{"compound": "InZrTe2", "space_group": "R3m", "method": "r²SCAN+rVV10", "In 5s PDOS per atom integrated over occupied states": 1.8, "centre of gravity of the occupied In 5s states with respect to the Fermi energy [eV]": -4.29, "In 5p PDOS per atom integrated over occupied states": 1.2, "Zr 4d PDOS per atom integrated over occupied states": 3.1, "centre of gravity of the occupied Zr 4d states with respect to the Fermi energy [eV]": -2.77, "Te 5s PDOS per atom integrated over occupied states": 1.7}
{"compound": "BaBe2CdH8", "space_group": "P-3m1", "method": "r²SCAN", "energy separation between the two highest valence bands [eV]": 0.00}
{"compound": "C9H16ClNO5", "space_group": "P-1", "method": "r²SCAN+rVV10", "energy above the ground-state hull [meV atom⁻¹]": 124, "E_coh [eV per atom]": 4.50, "mass density [g/cm^3]": 1.49}
{"compound": "C15H11NO3", "space_group": "P-1", "method": "r²SCAN+rVV10", "N 2p PDOS per atom integrated over occupied states": 3.1, "occupied N 2p band centre relative to the VBM [eV]": -4.97}
{"compound": "CaMnF4", "space_group": "I4/mcm", "method": "r²SCAN+U", "enthalpy of formation [eV per atom]": -3.58}
{"compound": "V2W2Cr", "space_group": "C2/m", "method": "r²SCAN", "stiffness coefficient c44 [GPa]": 85.8, "stiffness coefficient c55 [GPa]": 80.3, "stiffness coefficient c66 [GPa]": 126, "stiffness coefficient c15 [GPa]": -16.0, "stiffness coefficient c25 [GPa]": -22.3, "stiffness coefficient c35 [GPa]": 36.1}
{"compound": "Ce2Sm2C2Br2Cl3", "space_group": "C2/m", "method": "HSE", "remark": "4f levels left out", "calculated bandgap [eV]": 0.00}
{"compound": "La3YGe2", "space_group": "Immm", "method": "r²SCAN", "worst-axis ρ0λ [×10⁻¹⁶ Ω m²]": 119}
{"compound": "SrBi2FeO6", "space_group": "R3", "method": "r²SCAN+U", "shortest Fe–O bond length [Å]": 2.01, "shortest Bi–O bond length [Å]": 2.23, "shortest Sr–O bond length [Å]": 2.41}
{"compound": "BaRu2BP", "space_group": "I4mm", "method": "r²SCAN", "L*": 68, "CIELAB a* (+ red, − green)": 1, "b* coordinate in CIELAB colour space": -1, "CIELAB chroma": 1}
{"compound": "Sr2ZrF8", "space_group": "C2/m", "method": "r²SCAN", "electron mass parallel to the b-axis [m_e]": 7.2}
{"compound": "SrAg2PuCl8", "space_group": "P-1", "method": "r²SCAN+rVV10 shifted to the HSE06 gap", "calculated energy difference ΔE (absorption onset minus band gap) [eV]": 0.01, "threshold energy for direct absorption of 10 per micrometer [eV]": 1.38, "direct contribution to the absorption coefficient at 589 nm [per μm]": 10, "ideal solar cell efficiency for a 0.5 μm thick absorber with direct absorption only [%]": 32.5}